crystal & case & theory & remark & result \\
\hline
orthorhombic (Pca2_1) HfO2(001) ferroelectric capacitor with W(110) electrodes at zero bias & 8 cation planes thick, bcc W strained to fit the film, abrupt single-domain model, polarization counted from cubic fluorite, with 1/2 H added for each outermost cation at its top interface, polarized toward the top interface, planes counted from the interface that the polarization points away from & r²SCAN+rVV10 & not checked against measurements & Fermi-level density of states of cation layer 7 0.0072 per eV per cation; Fermi-level density of states of cation layer 8 0.20 per eV per cation \\
shorted parallel-plate capacitor made of (0001)-oriented WZ Al0.67Sc0.33N and (111)-oriented, titanium-terminated TiN electrodes & 8 cation planes thick, ordered alloy with zigzag chains of the rarer cation, rock-salt TiN strained to fit the film, abrupt single-domain model, with Ta in place of the metal of the electrode's first plane at its top interface, polarized toward the top interface, planes counted from the interface that the polarization points away from & r²SCAN+rVV10 & not checked against measurements; the electrode is strained by up to 5.6% & Fermi-level density of states of cation layer 7 0.0072 per eV per cation; Fermi-level density of states of cation layer 8 0.023 per eV per cation \\
shorted parallel-plate capacitor made of (0001)-oriented WZ ZnO and (111)-oriented, nitrogen-terminated ZrN electrodes & 8 cation layers, rock-salt ZrN strained to match the film, abrupt interfaces, single domain, layers numbered along the polarization direction & r²SCAN+rVV10 & not checked against measurements & Fermi-level density of states of cation layer 7 0.0011 per eV per cation; Fermi-level density of states of cation layer 8 0.011 per eV per cation \\
a shorted capacitor of polar (Pca21) Hf0.5Zr0.5O2 (001) between N-ended TiN(111) electrodes & 8 cation planes thick, ordered alloy, rock-salt TiN strained to fit the film, abrupt single-domain model, polarization counted from cubic fluorite, with 1/2 O added for each outermost cation at its top interface, polarized away from the top interface, planes counted from the interface that the polarization points away from & r²SCAN+rVV10 & not checked against measurements; an electrode reconstructed & Fermi-level density of states of cation layer 7 0.00042 per eV per cation; Fermi-level density of states of cation layer 8 0.0045 per eV per cation \\
PbZr0.5Ti0.5O3(001) thin-film capacitor (polar tetragonal P4mm phase) with Co-terminated CoAl(001) electrodes at zero bias (short circuit) & 16 cation planes thick, ending in (Zr,Ti)O2 below and PbO above, ordered alloy, CsCl-type CoAl strained to fit the film, abrupt single-domain model, polarized away from the top interface, planes counted from the interface that the polarization points away from & r²SCAN+rVV10 & not checked against measurements & Fermi-level density of states of cation layer 7 1.4e-05 per eV per cation; Fermi-level density of states of cation layer 8 1.1e-06 per eV per cation; Fermi-level density of states of cation layer 9 1.8e-06 per eV per cation; Fermi-level density of states of cation layer 10 1.3e-06 per eV per cation; Fermi-level density of states of cation layer 11 8.4e-06 per eV per cation; Fermi-level density of states of cation layer 12 5.8e-05 per eV per cation \\